DFT results

Sr2ZnCd3Al2Si2 (C2) / HSE06 / calculated band gap Eg 0.00 eV
4H-tin(IV) sulfide / r²SCAN+rVV10 / average volume per atom 23.1 Å^3/atom
MgHg2SSe2 (Immm) / mTASK / density of states within about 0.2 eV of the Fermi energy 0.230 states/eV per atom
LaCoH6 (R-3m), -1% (0001) biaxial strain / HSE06 / calculated min. direct gap 3.428 eV